First-principles data

Q: What does HSE03+SOC give for TaNb3Se2 (P4mm)?
A: The theoretical electronic band gap is 0.00 eV.